Computed values

[r2SCAN] Rb2PdO2 in Immm: volume per atom = 17.9 Å^3/atom